DFT results

## CoPtPdNi (space group Pm, no. 6)
DFT-PBE results
magnetic moment: 0.83 μB per atom

## TiSi2C3 (space group P3m1, no. 156), at 5 GPa
DFT-PBEsol results
ΔV/V: -2.639 %

## In2Ga3As5 (space group R3m, no. 160)
DFT (LDA) results
ΔE_f: -0.25 eV atom⁻¹

## Ga4PAs3 (space group Amm2, no. 38), same cell size and shape as In4PAs3
DFT-PBEsol results
remark: without LO-TO splitting
ω_max(Γ): 246 1/cm

## AgGaCl4 (space group C2/m)
PBE+D3(BJ) results
average Ag-site bond length (6 nearest neighbors): 2.742 Å

## Sc5GaN6 (space group P-6m2, no. 187)
MACE-MPA-0+D3(BJ) (machine-learned potential) results
remark: without LO-TO splitting
ω_max(Γ): 615 1/cm

## WFe2Al (space group Fm-3m, no. 225)
DFT-PBEsol results
remark: not the ground state
magnetic moment: 0.22 μB per atom

## TaVCo4 (space group F-43m)
DFT-PBE results
remark: doubtful
magnetic moment: 0.00 μB per atom

## NiPt3GeSi3 (space group Pm, no. 6)
DFT-PBE results
lattice parameter a: 5.546 Å
lattice parameter b: 3.596 Å
c lattice constant: 6.005 Å
calculated density: 11.11 g/cc
average nearest-neighbor distance ⟨d_NN⟩: 2.421 Å
conventional-cell β: 90.56 deg

## BiBr3 (space group P6322), -1.5% biaxial strain in the (0001) plane
HSE06@PBE results
calculated E_gap: 2.51 eV

## Ni4Al2BiSb (space group Pm, no. 6), under uniaxial strain of +0.5% in the [001] direction
PET-OMat-S (machine-learned potential) results
average volume per atom: 15.3 Å³/atom

## Ta (space group Im-3m)
DFT (LDA) results
bulk elastic modulus: 220 GPa
observed: bulk modulus = 200 GPa (298 K, isothermal)